Computed values

Ni3Si in Pm-3m, Cl trapped at a vacancy of Si, Cl next to 12 Ni / r2SCAN meta-GGA / Cl Bader charge -0.58 e / QTAIM atomic basin volume of Cl 13.9 Å3
NbAl3 in I4/mmm, interstitial Cl, most stable site, Cl next to 5 Al and 1 Nb / r2SCAN meta-GGA / Cl Bader charge -1.46 e / QTAIM atomic basin volume of Cl 17.9 Å3
bare (10-10) facet of hexagonal wurtzite ZnO, Cl atom (bonded to Mo, and to Zn of the surface) of intact adsorbed MoO2Cl2, areal coverage of 0.75 per square nanometer / r2SCAN on r2SCAN+rVV10 geometries (remark: partly dissociated, with a bond stretched by over 18%; at best metastable, as a reacted form is lower) / ground-state Bader charge of Cl -0.61 e / Bader charge of Cl with the core hole (hole charge included) 0.05 e / extra electrons in the adsorbate's Bader volumes with the core hole relative to the ground state (overestimate of charge transfer) 0.27
hydroxylated (-111) surface of monoclinic HfO2 with 2.3 terminal and 2.3 bridging OH groups per nm², Cl atom (bonded to Si; accepting an H bond from O) of intact adsorbed SiMe2Cl2, areal coverage of 0.76 per square nanometer / r2SCAN on r2SCAN+rVV10 geometries (remark: partly dissociated, with a bond stretched by over 18%; at best metastable, as a reacted form is lower) / ground-state Bader charge of Cl -0.78 e / Bader charge of Cl with the core hole (hole charge included) 0.01 e / extra electrons in the adsorbate's Bader volumes with the core hole relative to the ground state (overestimate of charge transfer) 0.12
bare (010) β-Ga2O3, Cl atom (bonded to 2 Ga of the surface; one of 2 alike) of reacted Si2Cl6 (split into Cl4Si2 (on O) and 2 × Cl (on Ga)), areal coverage of 0.73 per square nanometer / r2SCAN on r2SCAN+rVV10 geometries (remark: the surface is metastable, as it has a lower form; other products may be lower) / ground-state Bader charge of Cl -0.54 e / Bader charge of Cl with the core hole (hole charge included) 0.09 e / extra electrons in the adsorbate's Bader volumes with the core hole relative to the ground state (overestimate of charge transfer) 0.30 / peak-to-peak variation of the initial-state chlorine 2p3/2 shift among like atoms 0.18 eV
TiSi2 in Cmcm, interstitial Cl, most stable site, Cl next to 4 Si and 3 Ti, host Si displaced off the lattice sites / r2SCAN meta-GGA / Cl Bader charge -1.09 e / QTAIM atomic basin volume of Cl 15.1 Å3
Ge(100)-(2×1):H,OH with one of each on every dimer and all OH along the same edge of the row, Cl atom (in ClF, which has no bond to the surface; bonded to F) of reacted ClF3 (split into ClF (with no bond to the surface) and 2 × F (on Ge)), areal coverage of 0.78 per square nanometer / r2SCAN on r2SCAN+rVV10 geometries (remark: other products may be lower; less sure, as electrons probably drifted into a level that the hole pulls down; a charge-transfer final state, so the main line may lie higher) / Bader charge of Cl with the core hole (hole charge included) 0.52 e / extra electrons in the adsorbate's Bader volumes with the core hole relative to the ground state (overestimate of charge transfer) 0.73
hydroxylated α-Al2O3(0001) termination with 15.3 μ-OH/nm², Cl atom (in Cl2Hf; bonded to Hf; one of 2 alike) of the adsorbed product of the step O-H* + O-HfCl3* → (O)2HfCl2* + HCl (earlier: HfCl4 binds at O-H and loses Cl as HCl), areal coverage of 0.73 per square nanometer / r2SCAN on r2SCAN+rVV10 geometries (remark: the product may have lower forms) / ground-state Bader charge of Cl -0.72 e / Bader charge of Cl with the core hole (hole charge included) 0.06 e / extra electrons in the adsorbate's Bader volumes with the core hole relative to the ground state (overestimate of charge transfer) 0.23 / peak-to-peak variation of the initial-state chlorine 2p3/2 shift among like atoms 0.24 eV
adsorbate-free Rh (111) facet, Cl atom (bonded to 3 Rh of the surface) of the adsorbed product of the step SiCl4 → SiCl3* + Cl*, areal coverage of 1.01 per square nanometer / r2SCAN on r2SCAN+rVV10 geometries (remark: the product may have lower forms) / ground-state Bader charge of Cl -0.40 e / Bader charge of Cl with the core hole (hole charge included) -0.01 e / extra electrons in the adsorbate's Bader volumes with the core hole relative to the ground state (overestimate of charge transfer) 0.65
hydroxylated hexagonal La2O3(0001), with 10.0 OH per nm², Cl atom (in ClF, which has no bond to the surface; bonded to F; accepting an H bond from O) of reacted ClF3 (split into ClF2 (on La) and F (on La)), coverage 0.83 per nm² / r2SCAN on r2SCAN+rVV10 geometries (remark: one of several forms of this termination; the surface is metastable, as it has a lower form; other products may be lower) / ground-state Bader charge of Cl 0.32 e
one additional Cl atom incorporated in an amorphous TaC matrix, in one cell, at the highest saddle of the easiest endless path, with nearby atoms Ta 2.36, Ta 2.39, Ta 2.44, C 2.50, C 2.50, Ta 2.86, Ta 2.97 Å away / r2SCAN meta-GGA (remark: a learned potential made the glass) / net Bader charge of the chlorine atom -0.77 e / approximate partial volume of Cl 27.9 Å3 / greatest distance moved by a host atom (one of the carbon atoms) 1.96 Å
0.25 ML O(fcc)/Ir(111)-(2×2), Cl atom (bonded to Si, and to Ir of the surface) of intact adsorbed SiCl2, areal coverage of 0.98 per square nanometer / r2SCAN on r2SCAN+rVV10 geometries (remark: a bond of the surface opens) / ground-state Bader charge of Cl -0.58 e / Bader charge of Cl with the core hole (hole charge included) -0.04 e / extra electrons in the adsorbate's Bader volumes with the core hole relative to the ground state (overestimate of charge transfer) 0.66
surface-hydroxylated bixbyite-structured In2O3(111) bearing 3.4 bridge-bonded OH per nm², Cl atom (in AlCl2; bonded to Al) of the adsorbed product of the step O-H* + AlCl3 → O-AlCl2* + HCl, areal coverage of 0.56 per square nanometer / r2SCAN on r2SCAN+rVV10 geometries (remark: the product may have lower forms) / ground-state Bader charge of Cl -0.81 e / Bader charge of Cl with the core hole (hole charge included) 0.03 e / extra electrons in the adsorbate's Bader volumes with the core hole relative to the ground state (overestimate of charge transfer) 0.12
Si(100)-(2×1):H,OH with one of each on every dimer and all OH along the same edge of the row, Cl atom (bonded to Nb; Cl-Nb 2.33 Å; one of 4 alike) of intact adsorbed NbCl5, areal coverage of 0.85 per square nanometer / r2SCAN on r2SCAN+rVV10 geometries (remark: the surface is metastable, as it has a lower form; less sure, as electrons probably drifted into a level that the hole pulls down) / Bader charge of Cl with the core hole (hole charge included) 0.08 e / extra electrons in the adsorbate's Bader volumes with the core hole relative to the ground state (overestimate of charge transfer) 0.25
monoclinic zirconium oxide, chlorine-scandium pair (Cl(O)–Sc(Zr)), charge +2, on the O site with 3 Zr at 2.05 to 2.16 Å, atom: Cl with 2 O at 1.73 to 2.25 Å, 1 Sc at 2.45 Å and 4 Zr at 2.69 to 3.25 Å, part of the defect / r2SCAN meta-GGA / ground-state Bader charge of Cl 0.04 e
TiC in Fm-3m, interstitial Cl, another low site, Cl takes a site of C and pushes that atom out, Cl next to 6 Ti and 5 C, host C displaced off the lattice sites, 0.05 Å from the nearest ideal C site / r2SCAN meta-GGA / Cl Bader charge -0.85 e / QTAIM atomic basin volume of Cl 15.3 Å3